Computed values

A Ti atom (bonded to 4 O, and to O of the surface) of intact adsorbed Ti(OiPr)4 on MgO(100) (clean surface) (coverage 0.57 per nm²) was studied in r2SCAN on r2SCAN+rVV10 geometries (remark: less sure, as electrons probably drifted into a level that the hole pulls down), where its Bader charge on Ti in the core-hole state, including the charge of the hole equals 1.99 e and its Bader electron gain ΔN of the adsorbate in response to core ionization (overestimates the transferred charge) equals 0.41.